Simulation summary

HSE06 (relaxed in HSE06) run on interstitial oxygen in amorphous InGaZnO4 quenched at 3 K/ps, site forming a peroxide in charge state 0, one O bonded to Zn (2.05 Å) and two In (2.24 and 2.26 Å), the other to two In (2.13 and 2.17 Å) (remark: a learned potential made the glass; not checked against measurements, and a related check on crystals missed; the RPA puts such levels lower in energy; one site in one model; includes a lasting rearrangement of the glass) finished: (-2/0) level's depth below the conduction band minimum = 0.97 eV
r²SCAN run on α-Al2O3 (space group R-3c), F on O's site next to interstitial H, charge -2, C1 symmetry, atom: the defect's H, with 2 Al as neighbours finished: highest single-atom vibrational wavenumber with all other atoms frozen = 2502 cm⁻¹, middle principal Einstein frequency of the atom with the rest of the lattice held fixed = 1336 cm⁻¹, Einstein wavenumber along the softest principal axis (all other atoms fixed) = 924 cm⁻¹
r²SCAN run on niobium nitride NbN (space group No. 225), sheared along [110] on (001), cell otherwise free to relax (remark: in r2SCAN the structure is unstable, or nearly so, even before it's strained) finished: modulus of rigidity at low strain = 66 GPa
PBE0-D3(BJ)//ωB97X-D3(BJ) run on gas-phase dissociative electron attachment e⁻ + AsMe2(SMe) → AsMe2 + SMe⁻ (remark: not checked against measurements) finished: thermodynamic threshold (T = 0 K) = 0.90 eV
PBE0-D3(BJ) on r²SCAN+rVV10 geometries run on phosphosilicate glass with one P to eight Si (modelled as Si32P4O74), reaction P-O + HF → P-F + H-O of one molecule with one P-O bond, at one 1.55 Å bond picked as typical, with the attacked P bonded to 4 O, and the leaving O to 1 P and 1 Si at an angle of 147° to the bond (remark: the glass is a bond-switching model; the highest of 3 saddles; the H passes by way of another atom; a higher saddle may lie on the way) finished: computed transition-state band gap at Γ = 7.50 eV
r²SCAN+rVV10 run on one Pb atom on a defect-free, freestanding hexagonal SiO2 bilayer (remark: not checked against measurements) finished: out-of-plane migration barrier through the layer from the landing site = 1.92 eV
r²SCAN run on wurtzite-type AlN with scandium substituted on 12.5% of the cation sites, fully relaxed Al42Sc6N48 supercell, one special quasi-random structure finished: longitudinal wave velocity along the c axis at constant electric displacement = 10.19 km s⁻¹
LAK on r²SCAN geometries run on amorphous multicomponent oxide with In, Ga and Zn cations in a mole ratio of 4:2:3, In atom (bonded to 5 O at 2.08 to 2.22 Å), defect-free, melt-quenched sample 1 (remark: such values missed their lab check, which had only other elements; a learned potential made the glass; the sign means little, as η is near 1) finished: C_Q(¹¹⁵In) = 151 MHz
HSE06 on r²SCAN geometries run on a-InZnO (In:Zn = 2:1), In atom (bonded to 6 O at 2.09 to 2.50 Å), defect-free, melt-quenched sample 1 (remark: such values missed their lab check, which had only other elements; a learned potential made the glass) finished: C_Q(¹¹⁵In) = -275 MHz
B3LYP-D4/C-PCM with 12 explicit outer waters run on monocation [Zn(H3SiO4)(H2O)5]⁺ in water solution, octahedral, singlet, ligand bound by 1 O, protonated at O ×3; ligand, in any protonation state: silicate finished: mean Zn–O_ligand bond distance = 2.019 Å, mean Zn–O(water) bond distance = 2.175 Å, number of H-bonds donated to outer-shell waters = 9, total number of HBs accepted from the outer solvating waters = 7
HSE06 on r²SCAN geometries run on amorphous multicomponent oxide with In, Ga and Zn cations in a mole ratio of 10:1:1, O atom (bonded to 4 In at 2.11 to 2.30 Å), defect-free, melt-quenched sample 4 (remark: such values missed their lab check; a learned potential made the glass) finished: electric quadrupole coupling constant C_Q of the O-17 nucleus = -2.41 MHz
transition-state theory on ωB97M-V//r²SCAN+rVV10 run on amorphous Si3N4 with 4.3 NH2 and 4.3 NH per nm², reaction [C2H3O2]* + TiCl4 → Cl* + [C2H3O2]TiCl3 at a full inhibitor layer of acetic acid (bound by AcOH + NH2* → C2H3O2* + NH3; 4.3 per nm²), less one molecule per cell,, 1.16 nm² cell, gas at 10 Pa (remark: not checked against measurements; its edge-sharing tetrahedra may be unusually reactive; one patch of a glass that a learned potential made; the slab has a lower form; with estimated vibrations) finished: log10 of the first-order rate constant for reaction of the adsorbed species, in s⁻¹, at 250 °C = -8.3
r²SCAN run on m-ZrO2, Si–Ti complex (Si_Zr–Ti_Zr), charge 0, C1 symmetry, local vibrational mode: the 3rd highest of 3 (remark: its lab check passed, but had no case like this; the structure may be metastable in r2SCAN; may lie within the host's longitudinal optical band) finished: ²⁸Si→³⁰Si isotope shift of the harmonic frequency for the defect's Si atom = -8.1 cm⁻¹, ¹⁶O → ¹⁸O isotope shift of the harmonic frequency for an O atom 1.66 Å from the defect Si atom = -24.5 cm⁻¹
r²SCAN+rVV10 run on Fe adatom on freestanding 1H-MoS2 (monolayer) with one Mo atom substituted by Nb, where the adatom comes to rest (remark: this method missed its lab check) finished: out-of-plane distance from the centre plane of the sheet = 2.65 Å
PBE0-D3(BJ) on r²SCAN+rVV10 geometries run on OSG network (SiCOH) of composition Si32C16O48H32 whose bridging units are 25% CH2, reaction Si-O + H2O → Si-OH + H-O of one molecule with one Si-O bond, typical-bond average, N = 3 (remark: the same calculation in r2SCAN+rVV10 missed its lab check on reaction energies; the glass is a bond-switching model) finished: overall reaction energy from the free gas molecule and guest-free glass to the product (negative if downhill) = 0.83 eV
GGA-PBEsol run on interfacial Al in the Ru(0001)/Ti-TiN(111) coincidence interface (Ti-terminated TiN), one solute atom per 1.01 nm², with TiN strained 0.3% and 0.3% to fit a 16:13 surface-cell match at 13.9° rotation (remark: the same calculation in r2SCAN missed its lab check; an idealized interface, with no sites tried inside the TiN; the conductor would break within itself first) finished: Rice-Wang strengthening energy per solute atom (positive = strengthening, negative = embrittling), solute remaining on the TiN surface = 0.89 eV
CCSD(T)//ωB97X-D3(BJ) run on reaction RuO3F(g) → RuO2F(g) + O(g) (remark: not checked against measurements; some of this molecule's thresholds have a large triples correction) finished: BDE at 0 K = 3.22 eV
rev-vdW-DF2 run on Ni(CH3C(O)CHC(CH2)O) adsorbed on Ni/Si-terminated NiSi(010) (axes b < a < c) finished: Bader net charge Q_ads = -1.77 e, adsorption-induced work function shift Δφ for a surface area of 1.16 nm² per adsorbate = -0.75 eV, largest harmonic frequency of the adsorbed species = 3059 cm⁻¹
r²SCAN run on Mo2C (space group Pbcn), Al on Mo's site finished: QTAIM atomic charge q(Al) = 2.05 e, magnetic moment on the Al atom = 0.0 μ_B, relaxation volume = -1.4 Å³, d_min(Al-C) = 2.10 Å
r²SCAN+rVV10 run on EtCOOH adsorbed on TiN(111), with a full layer of O in the places of the next N, molecularly adsorbed at 1.08 per nm² (remark: an idealized termination; at best metastable, as a reacted form is lower in r2SCAN+rVV10; a bond of the surface opens) finished: surface deformation energy = 1.47 eV, energy cost of distorting the adsorbate from its free geometry to its adsorbed geometry = 0.25 eV, interaction energy of adsorbate and substrate frozen in their adsorbed geometries = -2.56 eV, ΔEc,nl on adsorption (nonlocal dispersion term) = -0.15 eV
r²SCAN on r²SCAN+rVV10 geometries run on SiO2 (amorphous, dried, strained and exposed Si, free OH: 1.4/nm²), surface O atom (bonded to Si, and to Hf of the adsorbate; 0.9 Å below the adsorbate-free surface's top heavy atom; one of 3 alike) beside reacted Hf(NEtMe)4 (split into C6H16HfN2 (on O and Si) and 2 × C3H8N (on Si)), adsorption density 0.69 nm⁻² (remark: one small patch, and a learned potential made the glass; the surface is metastable, as it has a lower form; other products may be lower) finished: Bader charge on O in the ground state = -1.47 e, final-state Bader charge of O, including the core-hole charge = -0.84 e, range (max − min) of O 1s shifts over like atoms in the initial-state approximation = 0.25 eV
r²SCAN+rVV10 run on an O vacancy near the interface of amorphous HfO2 on monolayer MoS2, 6.1 Å into the amorphous HfO2 from interface 1, at a site bonded to 3 Hf (remark: one site in one model; shallow levels aren't counted; includes a wider rearrangement of the stack; a lower structure may be missing) finished: energetically favored charge state across the whole bandgap of monolayer (ML) MoS2 = 2 e
HSE06-D3(BJ)//r²SCAN+rVV10 run on hydroxylated monoclinic HfO2(001), with 7.6 bridging OH per nm², reaction O-H* + WF6 → O-WF5* + HF (first ligand exchange), 1.06 nm² cell (remark: not checked against measurements) finished: reactant Ead (negative for exothermic adsorption) = -1.57 eV, energy of the separated products relative to the separated reactants for the best site identified = -1.42 eV
rev-vdW-DF2 run on reaction Ru(tmm)(CO)3* → Ru(CH2C(CH)CH2)(CO)3* + H* on Ru(0001), tmm: trimethylenemethane (remark: this method puts whole depositions too far uphill; a ligand is bound by another atom than usual) finished: ΔEr (each adsorbed species calculated separately) = -0.92 eV
HSE06 ΔSCF run on Si4O5N2/Si(001) stack, O atom (bonded to 2 Si at 1.63 to 1.65 Å with an angle of 120°; 5.2 Å from the defect's centre; 1.9 Å into the Si from the interface) at interstitial H (charge 0; spin moment 1 μB; 0.4 Å into the Si from the interface) in a stack (remark: atoms' shifts narrowly missed their lab check; one small model of the interface; the mean of any spin-split line; includes this model's interface dipole) finished: O 1s CLS vs. mean BE inside defect-free a-Si4O5N2 = -1.39 eV
CCSD(T)//ωB97X-D3(BJ) run on gas-phase ion-pair formation e⁻ + Se(NEtMe)(OH) → Se(OH)⁻ + NEtMe⁺ (rearranged) + e⁻ (remark: not checked against measurements) finished: thermodynamic threshold (T = 0 K) = 5.76 eV
RPBE ΔSCF on r²SCAN+rVV10 geometries run on gaseous trimethoxo(pentamethylcyclopentadienyl)titanium (Ti(C5Me5)(OMe)3), O atom (bonded to C and Ti; one of 3 alike), free molecule finished: O 1s binding energy (referenced to the vacuum level, calibrated to one measured line) = 536.09 eV, O 1s CLS relative to O coordinated to 2 H in an isolated H2O molecule = -3.81 eV
HSE06 ΔSCF on r²SCAN geometries run on amorphous multicomponent oxide with In, Ga and Zn cations in a mole ratio of 5:1:3, Zn atom (neighbours O at 1.83, 1.84 and 2.04 Å; nearest metal In at 2.90 Å; 2.4 Å from the defect) at an O vacancy (charge +2; the missing O was bonded to 1 Ga and 2 Zn; nearest metals Zn at 2.4 Å, Zn at 2.5 Å, Ga at 2.7 Å, In at 2.9 Å and Ga at 3.4 Å) (remark: not checked against measurements; a learned potential made the glass; without the cell's charged background, about 0.2 eV higher per unit of positive charge) finished: Zn 2p XPS binding energy shift vs. the mean over Zn atoms in the defect-free film = 0.92 eV
ωB97M-V/C-PCM//B3LYP-D4 run on H3O⁺-mediated Si–C bond hydrolysis in SiF3–CH3 (low-k SiCOH cluster model) in aqueous solution, associative attack at 1 molar etchant, with 6 more water molecules included explicitly (remark: this method missed its lab check; the change with temperature is unreliable; probably too high, as the hydronium must stay beside the bond) finished: log₁₀(k_TST/s⁻¹) per bond (80 °C, [etchant] = 1 M) = -13.8, log₁₀(k_TST/s⁻¹) per bond (160 °C, [etchant] = 1 M) = -10.8
a collision-limit estimate on r²SCAN-D4//PBE0-D3(BJ) run on gas-phase reaction SnMe(NMe2)3 → SnMe(NMe2)2 + NMe2 (remark: not checked against measurements) finished: upper-bound log10 k(p→∞) at 200 °C, with k in s⁻¹ = -2.0, upper-bound log10 k(p→∞) at 300 °C, with k in s⁻¹ = 1.9, upper-bound log10 k(p→∞) at 400 °C, with k in s⁻¹ = 4.7
r²SCAN+rVV10//rev-vdW-DF2 run on CH3C(CH)CH3 on β-Mo2N(001) with both Mo and N atoms in the terminating layer (remark: the same calculation in rev-vdW-DF2 missed its lab check; some starts fell apart, so it may be short-lived) finished: formation energy w.r.t. CH4(g) + H2(g) = 2.55 eV
r²SCAN ΔSCF on r²SCAN+rVV10 geometries run on bare Si(100) in the p(2×2) buckled-dimer reconstruction, C atom (bonded to 3 H and N; one of 8 alike) of intact adsorbed Ti(NMe2)4, adsorption density 0.85 nm⁻² (remark: not checked against measurements; partly dissociated, with a bond stretched by over 18%) finished: C 1s XPS chemical shift vs. C bonded to 3 H and N in gas-phase Ti[N(CH3)2]4 = -0.08 eV, initial-state part of the C 1s shift (relative to C bonded to 3 H and N in gaseous Ti(NMe2)4) = 1.67 eV, final-state (screening) part of the C 1s shift (relative to C bonded to 3 H and N in gaseous Ti(NMe2)4) = -1.75 eV